First-principles data

## B4 Cr1 Ta1 Ti4 in P3m1, #156, on the lattice of Ti4TaCrC4
r2SCAN results
density of states N(E) averaged over approximately EF ± 0.2 eV: 0.562 states/eV per atom
spin polarization near the Fermi level: 8.47 %
maximum atom-resolved spin moment: 1.753 μ_B

## Au1 In3 Pd1 in P2/m, #10
BLYP results
remark: doubtful: it includes the strain energy of another functional's geometry
enthalpy of formation: -0.2 eV per atom